We ran HSE06 on Gd on Ga's site in GaAlSb2 (space group P-4m2) (an ordered alloy) and found that its d_min(Gd–Sb), q = 0 is 2.95 Å and its gadolinium displacement from the lattice site in the 0 charge state is 0.09 Å.